Computed values

Calculations on h-BN (P63/mmc) with LDA (VWN) (remark: doubtful) yield a reciprocal of the direction-averaged inverse hole effective mass of 0.907 m_0.
With r²SCAN, we obtain for H4MnO2BrCl (Cm) (+1.5% uniaxial strain along [010]) (remark: doubtful) a reciprocal of the direction-averaged inverse hole effective mass of 1.844 m_0.
Calculations on Al3P2As (I-4m2) with GGA-PBE yield a reciprocal of the direction-averaged inverse hole effective mass of 0.313 m_0, a modulus of rigidity (Hill average) of 45.86 GPa, a Young's modulus (Voigt–Reuss–Hill average) of 114.6 GPa, an elastic stiffness coefficient c11 of 146.1 GPa and an elastic stiffness coefficient c12 of 28.08 GPa.
With AM05, we obtain for matlockite-type BaFCl (P4/nmm) a reciprocal of the direction-averaged inverse hole effective mass of 1.579 m_0.
Calculations on Sr2TeO5 (C2/c) with GGA-PBE (remark: doubtful) yield a reciprocal of the direction-averaged inverse hole effective mass of 4.236 m_0.
With r²SCAN, we obtain for InGaAlAs3 (Imm2) a reciprocal of the direction-averaged inverse hole effective mass of 0.147 m_0.
With GGA-PBEsol, we obtain for Ga3PAs2 (P63mc) (+1.6% (10-10) biaxial strain) a reciprocal of the direction-averaged inverse hole effective mass of 0.103 m_0, an energy difference ΔE with respect to the unstrained lattice of 4.992 meV per atom and a mean in-plane normal stress in the tension-positive convention of 2.422 GPa.
With optB88-vdW, we obtain for wurtzite MgTe (P63mc) a reciprocal of the direction-averaged inverse hole effective mass of 0.465 m_0.
Calculations on ZrSi5N8 (I-4) with r²SCAN (remark: doubtful) yield a reciprocal of the direction-averaged inverse hole effective mass of 2.268 m_0.
With r²SCAN, we obtain for Al2TaNbS8 (C2) (remark: doubtful) a reciprocal of the direction-averaged inverse hole effective mass of 1.115 m_0.
With PW91, we obtain for GeZrO4 (Cmmm) a reciprocal of the direction-averaged inverse hole effective mass of 1.709 m_0, a modulus of rigidity (Hill average) of 97.97 GPa, a Young's modulus (Voigt–Reuss–Hill average) of 251.8 GPa, a Hill-averaged Poisson ratio of 0.285 and a polycrystalline P-wave velocity of 7.746 km s⁻¹.
With GGA-PBE, we obtain for Zr2PtNiSn2 (R3m) a reciprocal of the direction-averaged inverse hole effective mass of 0.586 m_0.